bare, unpassivated NiSi(010) (space group No. 62, Pnma setting, b shortest), C atom (bonded to 3 H, and to Ni of the surface) of intact adsorbed InMe3, adsorbate coverage of 0.89 per nm²
functional: RPBE ΔSCF on r²SCAN+rVV10 geometries
remark: not checked against measurements; the thin slab distorts; the surface is metastable, as it has a lower form; partly dissociated, with a bond stretched by over 18%; at best metastable, as a reacted form is lower
core-level C 1s binding-energy shift (relative to C bonded to 3 H and In in gaseous InMe3, after adding the adsorbate-free surface's work function): -1.66 eV

clean Mo(110) surface, C atom (bonded to 3 H and Ga, and to Mo of the surface; one of 3 alike) of intact adsorbed GaMe3, adsorbate coverage of 0.89 per nm²
functional: RPBE ΔSCF on r²SCAN+rVV10 geometries
remark: not checked against measurements; at best metastable, as a reacted form is lower
core-level C 1s binding-energy shift (relative to C bonded to 3 H and Ga in gaseous GaMe3, after adding the adsorbate-free surface's work function): -1.50 eV

CoSi2(111) without adsorbates, its outer trilayer consisting of one Co plane between two Si planes, C atom (bonded to 3 H and N; one of 8 alike) of intact adsorbed Ti(NMe2)4, adsorbate coverage of 0.91 per nm²
functional: r²SCAN ΔSCF on r²SCAN+rVV10 geometries
remark: not checked against measurements
core-level C 1s binding-energy shift (relative to C bonded to 3 H and N in gaseous Ti(NMe2)4, after adding the adsorbate-free surface's work function): -0.11 eV
initial-state part of the C 1s shift (relative to C bonded to 3 H and N in gaseous Ti(NMe2)4, after adding the adsorbate-free surface's work function): 1.96 eV
final-state (screening) part of the C 1s shift (relative to C bonded to 3 H and N in gaseous Ti(NMe2)4, after adding the adsorbate-free surface's work function): -2.07 eV

α-cristobalite SiO2(101) with 4.9 single silanols per nm², C atom (in C6H17HfN2Se; bonded to 2 H, N and C; one of 2 alike) of the adsorbed product of the step O-Hf(NEtMe)3* + H2Se → O-Hf(NEtMe)2(SeH)* + HNEtMe (earlier: Hf(NEtMe)4 binds at O-H and loses NEtMe as HNEtMe), coverage 0.61 per nm²
functional: r²SCAN ΔSCF on r²SCAN+rVV10 geometries
remark: not checked against measurements; the product may have lower forms
core-level C 1s binding-energy shift (relative to C bonded to 2 H, N and C in gaseous Hf(NEtMe)4): -0.28 eV
initial-state part of the C 1s shift (relative to C bonded to 2 H, N and C in gaseous Hf(NEtMe)4): 0.35 eV
final-state (screening) part of the C 1s shift (relative to C bonded to 2 H, N and C in gaseous Hf(NEtMe)4): -0.63 eV